According to r2SCAN+rVV10//rev-vdW-DF2, the reaction Ti(CH3NCH2)(N(CH3)2)3* → Ti(N(CH3)2)3* + CH3NCH2* on Si-terminated C49-TiSi2(021) (axes a < c < b) (remark: the same calculation in rev-vdW-DF2 missed its lab check; the saddle has no imaginary mode on a rigid slab; the barrier may be too low, as DFT didn't follow the whole path) has an activation barrier relative to the adsorbed reactant of 1.35 eV.

According to r2SCAN+rVV10//rev-vdW-DF2, SiH2I(ads) → SiH2(ads) + I(ads) on Si-terminated TaSi2(10-12) (remark: the same calculation in rev-vdW-DF2 missed its lab check) has an activation barrier relative to the adsorbed reactant of 0.26 eV.

At the r2SCAN+rVV10//rev-vdW-DF2 level, the reaction B2* → 2 B* on Rh(211) (remark: the same calculation in rev-vdW-DF2 missed its lab check; the slab's lower magnetic state isn't used) shows an activation barrier relative to the adsorbed reactant of 0.47 eV.

According to r2SCAN+rVV10//rev-vdW-DF2, the reaction Ru(cyclo[CCHCHCHCHCH])* → Ru* + cyclo[CCHCHCHCHCH]* on Ru(10-11) (remark: the same calculation in rev-vdW-DF2 missed its lab check) has an activation barrier relative to the adsorbed reactant of 0.56 eV.

According to r2SCAN+rVV10//rev-vdW-DF2, the dissociation of adsorbed BHCl into adsorbed BH and Cl on Mo(110) (remark: the same calculation in rev-vdW-DF2 missed its lab check) has an activation barrier relative to the adsorbed reactant of 0.28 eV.

According to r2SCAN+rVV10//rev-vdW-DF2, ligand dissociation (Al(CH3CH(CH2)CH3)3F* → Al(CH3CH(CH2)CH3)2F* + CH3CH(CH2)CH3*) on the Al/Ir termination of IrAl(110) (remark: the same calculation in rev-vdW-DF2 missed its lab check; a bond is so stretched that an adsorbate may be little more than its pieces; the barrier may be far too high, as the path may not begin at the reactant's lowest pose; the path may not begin at the reactant's pose) has an activation barrier relative to the adsorbed reactant of 0.85 eV.

At the RPBE//rev-vdW-DF2 level, the reaction of adsorbed Mo(NH2)Br3 to form adsorbed Mo(HBr)(NH)Br2 at the molybdenum/nitrogen-terminated (001) face of beta-phase Mo2N shows an activation barrier relative to the adsorbed reactant of 2.65 eV.

At the optB88-vdW//rev-vdW-DF2 level, CH2CH(ads) → C2H2(ads) + H(ads) on Si-terminated Mo5Si3(110) (remark: the same calculation in rev-vdW-DF2 missed its lab check; the barrier may be too low, as DFT didn't follow the whole path) shows an activation barrier relative to the adsorbed reactant of 0.79 eV.